Calculated properties

3C-SiC in F-43m, Ba on Si's site, charge +2, 4 unpaired electrons, no free-carrier scattering, 1e20 defects/cm³ | PBEsol (partly with r2SCAN force constants) + T-matrix and Boltzmann transport (remark: the same calculation in r2SCAN missed its lab check on dopants that give free carriers; the defect's scattering is probably a little low; leaves out scattering by the defect's spin or reorientation; may not be converged in the phonon mesh) | suppression of the phonon thermal conductivity at room temperature 68 % | 1/κ_defective − 1/κ_pristine at room temperature 4.5 m K/kW